First-principles data

DD-PBE0 on HSE06 geometries gives a defect pair of Ta incorporated on the Hf sublattice and C incorporated on the O sublattice in monoclinic hafnium(IV) oxide (charge +2, spin 1/2, on the O site with 3 Hf at a mean 2.08 Å, about C1 symmetry, nucleus: Hf with 7 O at 2.03 to 2.24 Å, 3.11 Å from the atom with the most spin) (remark: hardly checked against measurements for such a metal; the isotropic part lacks core polarization) an A_iso(¹⁷⁷Hf) of 27.8 MHz and a ¹⁷⁷Hf anisotropic hyperfine parameter b (A∥ = a + 2b) of 1.96 MHz.